DFT results

trigonal YSc₂N₃ in P3̄m1, (101̄0) face, 8.5 Å slab / PBEsol / vacuum work function 3.67 eV
ferroelectric LiTaO3 in R3c, (11-20) surface, 7.8 Å film / vdW-DF / E_vac − E_CBM 4.05 eV
spinel MgFe₂O₄ / PBEsol (remark: not the ground state; doubtful) / average DOS within approximately ±0.4 eV of the Fermi level 0.580 states/eV per atom
Be2ZnF6 in C222 / r2SCAN (remark: doubtful: the cell and its end members may not have kept one structure) / enthalpy of mixing ΔH_mix from the P6222 end members BeF₂ and ZnF₂ -0.278 meV/atom
vacancy-ordered double perovskite Cs₂SnCl₆, (111) face, 6.2 Å slab / revTPSS (remark: doubtful: it includes the strain energy of another functional's geometry) / γ_surf 0.04 J/m2
Hf3ZrO8 in Amm2, neutral Hf vacancy (site 1 of 2), 24-atom cell, from the pure elements / MACE-MPA-0+D3(BJ) (machine-learned potential) / formation energy E_f 16.82 eV
monoclinic Cd₃ZnSeSTe₂ in Cm / PBE+D4 / cell volume per atom 29.2 Å³/atom
trigonal Mo₄STe₇ in P3m1, neutral Mo vacancy defect (site 4 of 4), relative to the pure elements, supercell of 36 atoms / rev-vdW-DF2 / formation energy E_f 3.33 eV
orthorhombic Fe₃Co₂Ni in Cmmm / MEAM (force field) (remark: doubtful: it relaxed to a cell whose proportions differ from the given one's by over 8%) / cell volume per atom 11.6 Å³/atom
tetragonal Mg₂SnPbO₄ in I4mm / PBE+D3(BJ) / crystallographic density Dx 5.286 g/cm³ / mean nearest-neighbor separation 2.078 Å / cell length a 5.561 Å / unit-cell edge length c 8.909 Å / mean nearest-neighbour (NN) distance of tin for a coordination number of 4 2.208 Å / mean nearest-neighbour (NN) distance of magnesium for a coordination number of 4 2.010 Å
WSSe in R3m, sheet, 3 layers / PBE+D3(BJ) (remark: doubtful) / E_vac − E_CBM 5.12 eV
orthorhombic Ti₄CN₃ in Pmmm, O at the N position (site 2 of 2), doped with 16.7% oxygen / PBEsol / average DOS within approximately ±0.4 eV of the Fermi level 0.372 states/eV per atom
TaW2N3 in P-6m2, neutral N interstitial, 24-atom cell / PBE / average DOS within approximately ±0.4 eV of the Fermi level 0.383 states/eV per atom
rhombohedral ZnSiPAs in R3m, Li at the Zn position, on 1 of 7 sublattice sites / rev-vdW-DF2 / average DOS within approximately ±0.4 eV of the Fermi level 0.271 states/eV per atom
orthorhombic ScVGe₂Si₂ in Amm2 / PBEsol / E_f -0.41 eV/atom
tetragonal Ge₅Si in I4̄m2, As at the Si position, on 1 of 5 sublattice sites / r2SCAN+rVV10 (remark: doubtful: it includes the strain energy of another functional's geometry) / ΔE_sub 0.72 eV
monoclinic NbCr₃C₄ in C2/m, (100) face, 9.6 Å slab / PET-OMat-S (machine-learned potential) / γ_surf 2.06 J/m2
hexagonal TaMoN₂ in P6̄, Nb at the Mo position (site 2 of 3), on 1 of 9 sublattice sites / PBEsol / average DOS within approximately ±0.4 eV of the Fermi level 0.475 states/eV per atom
orthorhombic PtNiGe₂ in Pmc2₁, (010) face, 12.1 Å slab / r2SCAN+rVV10 / average DOS within approximately ±0.2 eV of the Fermi level 0.536 states/eV per atom
monoclinic Fe₃PtNi₂ in C2/m / MACE-MPA-0 (machine-learned potential) / bulk modulus K 180 GPa
monoclinic CuAg₄Al in Pm / PET-MAD-S 1.6 (machine-learned potential) / G_Hill 24.07 GPa / Hill-averaged Young's modulus 66.54 GPa / max. Γ phonon freq. (computed cell) 241.3 cm-1
CaMnBi2 in P4/nmm, (100) surface, 9.0 Å film / PBEsol (remark: not the ground state) / net magnetization 0.74 μ_B/atom
tetragonal HfO₂, (100) face, 5.3 Å slab / HSE06@PBE / E_vac − E_CBM 1.67 eV [observed: HfO2 (phase not stated): electron affinity = 2.7 eV]
WPt3 in I4/mmm, (100) surface, 3.9 Å film / r2SCAN / γ_surf 2.23 J/m2
tetragonal WSi₂, Al at the Si position, on 1 of 18 sublattice sites / LDA (remark: doubtful) / average DOS within approximately ±0.4 eV of the Fermi level 0.163 states/eV per atom
orthorhombic SnSiO₄ in C222₁, neutral Si vacancy defect, 24-atom supercell / PW91 / net spin magnetic moment per cell 4 Bohr magnetons / largest local magnetic moment (spin contribution) 1.048 Bohr magnetons
WFeCo2Sb2 in Pmma, neutral Co vacancy (next to 2 Fe, 5 Sb and 4 W), 24-atom cell / PBEsol / average DOS within approximately ±0.4 eV of the Fermi level 1.052 states/eV per atom / near-EF spin polarization -34.73 % / net spin magnetic moment per cell 11.94 Bohr magnetons / largest local magnetic moment (spin contribution) 2.500 Bohr magnetons
L12 LaPd₃ / PBEsol / average DOS within approximately ±0.2 eV of the Fermi level 0.250 states/eV per atom / mean carrier speed at the Fermi energy 7.313 10⁵ m/s
rhombohedral Li₃Ga₂ in R3̄m / PBEsol / average DOS within approximately ±0.4 eV of the Fermi level 0.181 states/eV per atom
fcc Co, (001) face, 14.1 Å slab / PBE / average DOS within approximately ±0.2 eV of the Fermi level 1.186 states/eV per atom / near-EF spin polarization -75.20 % / largest local magnetic moment (spin contribution) 1.847 Bohr magnetons
zinc-blende MgO, (110) face, 21.2 Å slab / PBE / computed energy band gap 2.87 eV [observed: bulk MgO (Fm-3m): band gap = 7.7 eV (direct, optical)]
Sn3PbSe4 in Pm-3m / PBE / cell volume per atom 28.4 Å³/atom